DFT results

At the RPBE on rescaled r²SCAN geometries level, the complex of an interstitial H atom and a substitutional S_Mo defect in Mo (space group Im-3m) (supercell, N_sites = 108) (remark: not checked against measurements; only an order of magnitude, with no vibrational entropy) shows a log₁₀ K_pair at 100 °C (dilute-limit equilibrium ratio of pair concentration to the product of isolated-solute concentrations, all per host atom) of 6.0 and a log₁₀ K_pair at 400 °C (dilute-limit equilibrium ratio of pair concentration to the product of isolated-solute concentrations, all per host atom) of 3.3. At the RPBE on rescaled r²SCAN geometries level, the substitutional-interstitial Ti-H pair (Ti on the Al site) in AlRu (space group Pm-3m) (CsCl prototype, 108 atoms in the defect-free supercell) (remark: not checked against measurements; only an order of magnitude, with no vibrational entropy) shows a log₁₀ K_pair at 100 °C (dilute-limit equilibrium ratio of pair concentration to the product of isolated-solute concentrations, all per host atom) of 2.5 and a log₁₀ K_pair at 400 °C (dilute-limit equilibrium ratio of pair concentration to the product of isolated-solute concentrations, all per host atom) of 1.7. At the DFT-r2SCAN level, the pair of substitutional Ge on the Si site and off-centre substitutional C on the Ni site in NiSi (space group Pnma) (MnP prototype, 96 atoms in the defect-free supercell) (remark: not checked against measurements; may include binding to the vacancy beside C; only an order of magnitude, with no vibrational entropy) shows a log₁₀ K_pair at 100 °C (dilute-limit equilibrium ratio of pair concentration to the product of isolated-solute concentrations, all per host atom) of 2.5 and a log₁₀ K_pair at 400 °C (dilute-limit equilibrium ratio of pair concentration to the product of isolated-solute concentrations, all per host atom) of 1.7. At the DFT-r2SCAN level, Al on one Ru site paired with F displaced from the center of a second, vacant Ru site in Ru (space group P63/mmc) (supercell, N_sites = 96) (remark: not checked against measurements; may include binding to the vacancy beside F; the interaction reaches far, so further shells and periodic images may matter; only an order of magnitude, with no vibrational entropy) shows a log₁₀ K_pair at 100 °C (dilute-limit equilibrium ratio of pair concentration to the product of isolated-solute concentrations, all per host atom) of 10.8 and a log₁₀ K_pair at 400 °C (dilute-limit equilibrium ratio of pair concentration to the product of isolated-solute concentrations, all per host atom) of 6.3. At the RPBE on rescaled r²SCAN geometries level, a pair of substitutional Mn and Ru atoms on the Cu sublattice of Cu (space group Fm-3m) (supercell, N_sites = 108) (remark: not checked against measurements; only an order of magnitude, with no vibrational entropy) shows a log₁₀ K_pair at 100 °C (dilute-limit equilibrium ratio of pair concentration to the product of isolated-solute concentrations, all per host atom) of 4.4 and a log₁₀ K_pair at 400 °C (dilute-limit equilibrium ratio of pair concentration to the product of isolated-solute concentrations, all per host atom) of 3.0.